Calculations on a Zn atom (bonded to 4 O; 2.83 Å from the defect) at an O vacancy holding one H (charge +1; as H on metal; the missing O was bonded to 2 In and 1 Zn; nearest metals In at 2.1 Å, Zn at 2.5 Å, Zn at 2.6 Å, In at 2.7 Å and Zn at 3.2 Å) in amorphous In-Ga-Zn oxide (In:Ga:Zn = 2:1:2) with HSE06 on r²SCAN geometries (remark: such values missed their lab check; a learned potential made the glass) yield a quadrupole coupling C_Q of ⁶⁷Zn of -24.4 MHz.